Simulation summary

a polar o-phase (Pca21) HfO2 (001) film with 6 layers of metal ions and vacuum on both sides (c as the polar axis, (1×2) cell, adsorbates: 2 OH⁻ (positive face) and 2 H⁺ (negative face), defects per 52 Å² cell: 1 Ba_Hf and 1 V_O, dopant site: outermost cation layer at the positive polar face) was studied in r2SCAN+rVV10 (remark: not checked against measurements), where its solution energy (taking up rock-salt BaO and giving off monoclinic HfO2) equals -1.859 eV per Ba.